scalar-relativistic r²SCAN predicts that an isolated neutral Sc–Sb atom pair (interaction energy as a fraction of the bare internuclear repulsion, lowest state identified) (remark: not checked against measurements) has an interatomic screening function at 2 Å separation of 0.000111, an interatomic screening function at 2.2 Å separation of -0.000199 and an interatomic screening function at 2.4 Å separation of -0.000334.
scalar-relativistic r²SCAN predicts that an isolated neutral Mg–Os atom pair (interaction energy as a fraction of the bare internuclear repulsion, lowest state identified) (remark: not checked against measurements) has an interatomic screening function at 0.6 Å separation of 0.0332, an interatomic screening function at 0.7 Å separation of 0.0228 and an interatomic screening function at 0.8 Å separation of 0.0161.
scalar-relativistic r²SCAN predicts that an isolated pair of neutral Sr and Tl atoms (lowest electronic state found, the interaction energy over the bare nuclei's repulsion) (remark: not checked against measurements; lacks spin-orbit coupling, which matters here) has an interatomic screening function at 1.8 Å separation of 0.000555, an interatomic screening function at 2 Å separation of 0.000302, an interatomic screening function at 2.2 Å separation of 0.000150, an interatomic screening function at 2.4 Å separation of 5.96e-05, an interatomic screening function at 2.6 Å separation of 8.11e-06 and an interatomic screening function at 2.8 Å separation of -1.75e-05.
scalar-relativistic r²SCAN gives an isolated pair of neutral Sc and Tl atoms (lowest electronic state found, the interaction energy over the bare nuclei's repulsion) (remark: not checked against measurements; lacks spin-orbit coupling, which matters here) an interatomic screening function at 1.6 Å separation of 0.00115, an interatomic screening function at 1.8 Å separation of 0.000588, an interatomic screening function at 2 Å separation of 0.000261, an interatomic screening function at 2.2 Å separation of 6.59e-05, an interatomic screening function at 2.4 Å separation of -5.5e-05 and an interatomic screening function at 2.6 Å separation of -0.000121.
scalar-relativistic r²SCAN gives a neutral Sr atom interacting with a second neutral Sr atom in vacuum (interaction energy as a fraction of the bare internuclear repulsion, lowest state identified) (remark: not checked against measurements) an interatomic screening function at 0.3 Å separation of 0.132, an interatomic screening function at 0.35 Å separation of 0.103, an interatomic screening function at 0.4 Å separation of 0.0818, an interatomic screening function at 0.45 Å separation of 0.0671, an interatomic screening function at 0.5 Å separation of 0.0545 and an interatomic screening function at 0.6 Å separation of 0.0353.
scalar-relativistic r²SCAN gives an isolated pair of neutral Al and Zn atoms (lowest electronic state found, the interaction energy over the bare nuclei's repulsion) (remark: not checked against measurements) an interatomic screening function at 0.5 Å separation of 0.0684, an interatomic screening function at 0.6 Å separation of 0.0480, an interatomic screening function at 0.7 Å separation of 0.0336, an interatomic screening function at 0.8 Å separation of 0.0225, an interatomic screening function at 0.9 Å separation of 0.0152 and an interatomic screening function at 1 Å separation of 0.0106.
scalar-relativistic r²SCAN gives an isolated neutral Na–Al atom pair (interaction energy as a fraction of the bare internuclear repulsion, lowest state identified) (remark: not checked against measurements) an interatomic screening function at 0.35 Å separation of 0.164, an interatomic screening function at 0.4 Å separation of 0.134, an interatomic screening function at 0.45 Å separation of 0.112, an interatomic screening function at 0.5 Å separation of 0.0967, an interatomic screening function at 0.6 Å separation of 0.0761 and an interatomic screening function at 0.7 Å separation of 0.0536.
scalar-relativistic r²SCAN gives an isolated neutral Se–Os atom pair (interaction energy as a fraction of the bare internuclear repulsion, lowest state identified) (remark: not checked against measurements; lacks spin-orbit coupling, which matters here) an interatomic screening function at 1.8 Å separation of -2.02e-05 and an interatomic screening function at 2 Å separation of -0.000179.
scalar-relativistic r²SCAN predicts that an isolated neutral Co–Br atom pair (interaction energy as a fraction of the bare internuclear repulsion, lowest state identified) (remark: not checked against measurements; r2SCAN's free Co atom has a configuration that isn't the lowest in CCSD(T)) has an interatomic screening function at 0.9 Å separation of 0.0112, an interatomic screening function at 1 Å separation of 0.00750, an interatomic screening function at 1.1 Å separation of 0.00503, an interatomic screening function at 1.2 Å separation of 0.00335, an interatomic screening function at 1.3 Å separation of 0.00218 and an interatomic screening function at 1.4 Å separation of 0.00136.
scalar-relativistic r²SCAN predicts that an isolated neutral Fe–In atom pair (interaction energy as a fraction of the bare internuclear repulsion, lowest state identified) (remark: not checked against measurements) has an interatomic screening function at 0.7 Å separation of 0.0229, an interatomic screening function at 0.8 Å separation of 0.0158, an interatomic screening function at 0.9 Å separation of 0.0114, an interatomic screening function at 1 Å separation of 0.00819, an interatomic screening function at 1.1 Å separation of 0.00590 and an interatomic screening function at 1.2 Å separation of 0.00420.
scalar-relativistic r²SCAN predicts that an isolated pair of neutral Be and In atoms (lowest electronic state found, the interaction energy over the bare nuclei's repulsion) (remark: not checked against measurements) has an interatomic screening function at 1.5 Å separation of 0.00305, an interatomic screening function at 1.6 Å separation of 0.00212, an interatomic screening function at 1.8 Å separation of 0.000871, an interatomic screening function at 2 Å separation of 0.000111, an interatomic screening function at 2.2 Å separation of -0.000420 and an interatomic screening function at 2.4 Å separation of -0.000673.
scalar-relativistic r²SCAN gives an isolated neutral V–Tl atom pair (interaction energy as a fraction of the bare internuclear repulsion, lowest state identified) (remark: not checked against measurements; r2SCAN's free V atom has a configuration that isn't the lowest in CCSD(T); lacks spin-orbit coupling, which matters here) an interatomic screening function at 1 Å separation of 0.00674, an interatomic screening function at 1.1 Å separation of 0.00489, an interatomic screening function at 1.2 Å separation of 0.00358, an interatomic screening function at 1.3 Å separation of 0.00261, an interatomic screening function at 1.4 Å separation of 0.00188 and an interatomic screening function at 1.5 Å separation of 0.00135.